Calculations on a Mo atom (bonded to 2 O and 2 Cl, and to 2 F of the surface) of intact adsorbed MoO2Cl2 on AlN(10-10), with one F on each top Al and one H on each top N (adsorbed at a surface density of 1.08 × 10¹⁴ per cm²) with PBEsol ΔSCF on r²SCAN+rVV10 geometries (remark: not checked against measurements; less sure for a transition metal in a compound) yield a core-level Mo 3d5/2 binding-energy shift (relative to Mo bonded to 2 O and 2 Cl in gaseous MoO2Cl2) of -1.14 eV.
Calculations on a freestanding (100) thin film (t = 1.68 nm) of palladium silicide PdSi (Pnma) (24 atomic planes, both surfaces ending in Si 0.97 Å above the adjacent Pd plane as cut) with RPBE on rescaled r²SCAN geometries (remark: not checked against measurements) yield an excess energy over the bulk crystal (0 K) of 0.146 eV/atom and an excess energy per nominal surface area (0 K) of 1.29 J/m².
With transition-state theory on HSE06-D3(BJ)//r²SCAN+rVV10 with a ωB97M-V cluster correction, we obtain for the reaction NH3(g) → NH2* + H* (dissociative adsorption; NH2 goes to the Ge atom and H to the Sn atom) at the two atoms of one dimer (bare Ge and bare Sn) on H/Ge(001)-(2×1), H-covered everywhere but the reaction site (2.56 nm² slab cell) (remark: r2SCAN+rVV10 missed its lab check on barriers) a log10 of the rate of crossing the barrier in s⁻¹ (from the gas at 1 Torr, per free site, 300 °C) of -2.6, a log10 of the rate of crossing the barrier in s⁻¹ (from the gas at 1 Torr, per free site, 400 °C) of -1.8, a log10 of the rate of crossing the barrier in s⁻¹ (from the gas at 1 Torr, per free site, 500 °C) of -1.3, a log10 of the rate constant of crossing the barrier in s⁻¹ (from the adsorbed state, 300 °C) of -2.1, a log10 of the rate constant of crossing the barrier in s⁻¹ (from the adsorbed state, 400 °C) of 0.0 and a log10 of the rate constant of crossing the barrier in s⁻¹ (from the adsorbed state, 500 °C) of 1.6.
Calculations on an O atom (bonded to 3 Ga at 1.86 to 2.00 Å) in amorphous InGaZnO_x (In/Ga/Zn molar ratio 1/3/6) (quenched, defect-free, sample ID 5) with LAK on r²SCAN geometries (remark: such values missed their lab check; a learned potential made the glass) yield a quadrupole coupling C_Q of ¹⁷O of 3.54 MHz.
With DFT-r2SCAN, we obtain for missing oxygen atom in amorphous Sn-Zn oxide with an Sn-to-Zn atomic ratio of 2:1 (Fermi level at the conduction band minimum (CBM), statistics over 12 possible electron trap sites) (remark: a learned potential made the glass; not checked against measurements) a share of sites whose stable charge is +2 of 92 % and a share of sites whose stable charge is 0 of 8 %.
Calculations on a bromine interstitial in rhodium silicide RhSi (Pnma) (energetically most favorable site, Br dislodges Si and takes its place, 6 Rh and 4 Si around Br, host Si moved off regular sites) with DFT-r2SCAN yield a shortest Br-Rh distance of 2.51 Å, a shortest Br-Si distance of 2.86 Å and a distance of Br from the nearest ideal Si site (a vacated one) of 0.07 Å.
With HSE06 on r²SCAN+rVV10 geometries, we obtain for an antiparallel bilayer of Bi2SeTe2 in AbCaB CbAcB stacking (stacking written from the bottom layer up, anion sites capitalized) (remark: not checked against measurements) a valence band maximum relative to the vacuum above (at 0.08 of the way from Γ to K) of -5.523 eV, a share of the valence band maximum on layer 1 from the bottom of 51 %, a share of the valence band maximum on layer 2 from the bottom of 49 %, a conduction band minimum relative to the vacuum above (at Γ) of -4.473 eV, a share of the conduction band minimum on layer 1 from the bottom of 47 % and a share of the conduction band minimum on layer 2 from the bottom of 53 %.
Calculations on a Ga atom (bonded to 5 O; 3.49 Å from the defect) at an O vacancy holding two H (charge 0; as two H on metals; the missing O was bonded to 3 Ga; nearest metals Ga at 1.7 Å, Ga at 1.9 Å, Ga at 2.3 Å, Ga at 3.3 Å and Ga at 3.4 Å) in amorphous Ga-Zn oxide (Ga:Zn = 5:1) with HSE06 on r²SCAN geometries (remark: such values missed their lab check; a learned potential made the glass) yield a quadrupole coupling C_Q of ⁷¹Ga of 10.3 MHz.